{"compound": "Mn₃Rh₄PdAgIn₃(001)", "space_group": "P4/nmm", "system": "slab: large", "method": "learned potential, on a structure that it relaxed and DFT didn't", "MLIP adsorption energy of O (MLIP-relaxed structure, no DFT relaxation) [eV]": 0.22, "CO adsorption energy from a machine learning potential (structure relaxed with that potential, not DFT) [eV]": -0.44, "MLIP adsorption energy of O relative to that of CO (MLIP-relaxed structure, no DFT relaxation) [eV]": 0.66}
{"compound": "Ba₁₂Mg₂ZrAs₈Te₄(100)", "space_group": "P2", "method": "learned potential, on a structure that it relaxed and DFT didn't", "MLIP adsorption energy of O (MLIP-relaxed structure, no DFT relaxation) [eV]": -0.01, "MLIP adsorption energy of S (MLIP-relaxed structure, no DFT relaxation) [eV]": -1.40, "ΔE_O* − ΔE_S* (ML potential, geometry relaxed by the same potential and not by DFT) [eV]": 1.39}
{"compound": "MgCr₂Pt₈Cu(113)", "space_group": "P4/mmm", "method": "learned potential, on a structure that it relaxed and DFT didn't", "MLIP adsorption energy of O (MLIP-relaxed structure, no DFT relaxation) [eV]": 0.53, "CO adsorption energy from a machine learning potential (structure relaxed with that potential, not DFT) [eV]": -1.63, "MLIP adsorption energy of O relative to that of CO (MLIP-relaxed structure, no DFT relaxation) [eV]": 2.16}
{"compound": "Y3IrTe2", "space_group": "P-3m1", "system": "(01-12) surface", "method": "learned potential, on a structure that it relaxed and DFT didn't", "MLIP adsorption energy of O (MLIP-relaxed structure, no DFT relaxation) [eV]": -1.37, "OH adsorption energy from a machine learning potential (structure relaxed with that potential, not DFT) [eV]": -1.66, "MLIP adsorption energy of O relative to that of OH (MLIP-relaxed structure, no DFT relaxation) [eV]": 0.29}
{"compound": "KNb₄Si₈N₁₆(0001)", "space_group": "P6̄m2", "system": "slab: large", "method": "learned potential, on a structure that it relaxed and DFT didn't", "MLIP adsorption energy of O (MLIP-relaxed structure, no DFT relaxation) [eV]": 0.68}
{"compound": "Ta11Ru6Hg2", "space_group": "I4/mmm", "system": "(001) surface", "method": "learned potential, on a structure that it relaxed and DFT didn't", "MLIP adsorption energy of O (MLIP-relaxed structure, no DFT relaxation) [eV]": 1.99}
{"compound": "Mo₅InB₅(010)", "space_group": "Cmmm", "method": "learned potential, on a structure that it relaxed and DFT didn't", "MLIP adsorption energy of O (MLIP-relaxed structure, no DFT relaxation) [eV]": 1.07}
{"compound": "Pt₂CoGa(112)", "space_group": "I4/mmm", "system": "slab: large", "method": "learned potential, on a structure that it relaxed and DFT didn't", "MLIP adsorption energy of O (MLIP-relaxed structure, no DFT relaxation) [eV]": 0.56, "CO adsorption energy from a machine learning potential (structure relaxed with that potential, not DFT) [eV]": -1.26, "MLIP adsorption energy of O relative to that of CO (MLIP-relaxed structure, no DFT relaxation) [eV]": 1.82}
{"compound": "HfCoPt₆(111)", "space_group": "Fm3̄m", "system": "slab: large", "method": "learned potential, on a structure that it relaxed and DFT didn't", "MLIP adsorption energy of O (MLIP-relaxed structure, no DFT relaxation) [eV]": -0.02, "CO adsorption energy from a machine learning potential (structure relaxed with that potential, not DFT) [eV]": -1.59, "MLIP adsorption energy of O relative to that of CO (MLIP-relaxed structure, no DFT relaxation) [eV]": 1.56}
{"compound": "Fe₂Pt₃Al(310)", "space_group": "C2/m", "system": "slab: large", "method": "learned potential, on a structure that it relaxed and DFT didn't", "MLIP adsorption energy of O (MLIP-relaxed structure, no DFT relaxation) [eV]": -0.30}
{"compound": "L11 PtAg(0001)", "method": "learned potential, on a structure that it relaxed and DFT didn't", "MLIP adsorption energy of O (MLIP-relaxed structure, no DFT relaxation) [eV]": 1.61, "OH adsorption energy from a machine learning potential (structure relaxed with that potential, not DFT) [eV]": 0.81, "MLIP adsorption energy of O relative to that of OH (MLIP-relaxed structure, no DFT relaxation) [eV]": 0.80}
{"compound": "CdIn2Te4", "space_group": "I-42m", "system": "(102) surface", "method": "learned potential, on a structure that it relaxed and DFT didn't", "MLIP adsorption energy of O (MLIP-relaxed structure, no DFT relaxation) [eV]": 1.70, "MLIP adsorption energy of S (MLIP-relaxed structure, no DFT relaxation) [eV]": -0.06, "ΔE_O* − ΔE_S* (ML potential, geometry relaxed by the same potential and not by DFT) [eV]": 1.76}
{"compound": "Ca4NiFeMo2O12", "space_group": "P-1", "system": "(011) surface", "method": "learned potential, on a structure that it relaxed and DFT didn't", "MLIP adsorption energy of O (MLIP-relaxed structure, no DFT relaxation) [eV]": 0.91, "CO adsorption energy from a machine learning potential (structure relaxed with that potential, not DFT) [eV]": -1.42, "MLIP adsorption energy of O relative to that of CO (MLIP-relaxed structure, no DFT relaxation) [eV]": 2.33}
{"compound": "Fe2P-type Pt₂Ge(112̄1)", "space_group": "P6̄2m", "system": "slab: large", "method": "learned potential, on a structure that it relaxed and DFT didn't", "MLIP adsorption energy of O (MLIP-relaxed structure, no DFT relaxation) [eV]": 1.34, "OH adsorption energy from a machine learning potential (structure relaxed with that potential, not DFT) [eV]": 0.15, "MLIP adsorption energy of O relative to that of OH (MLIP-relaxed structure, no DFT relaxation) [eV]": 1.19}
{"compound": "Pd₂ZrTe₄(0001)", "space_group": "P3m1", "method": "learned potential, on a structure that it relaxed and DFT didn't", "MLIP adsorption energy of O (MLIP-relaxed structure, no DFT relaxation) [eV]": 0.27, "OH adsorption energy from a machine learning potential (structure relaxed with that potential, not DFT) [eV]": 0.53, "MLIP adsorption energy of O relative to that of OH (MLIP-relaxed structure, no DFT relaxation) [eV]": -0.26}
{"compound": "Ti₂V₁₀W₃Ag₅(001)", "space_group": "P4/mmm", "system": "slab: large", "method": "learned potential, on a structure that it relaxed and DFT didn't", "MLIP adsorption energy of O (MLIP-relaxed structure, no DFT relaxation) [eV]": 1.79}